Within r2SCAN+rVV10, Cmce BaSiN₂ (010) on Fm-3m ceria (110) is found to have an interfacial work of separation of 0.87 J/m², a minimum atom–atom distance between film and substrate of 2.72 Å and an interface dipole (ID) of -1.88 eV.
Within r2SCAN+rVV10 with HSE06 band edges, Pnma SrV2O6(001) on R-3m GaGeTe(0001) is found to have a band offset VBM(SrV₂O₆) − VBM(GaGeTe) of -3.48 eV and a band offset CBM(SrV₂O₆) − CBM(GaGeTe) of -0.08 eV.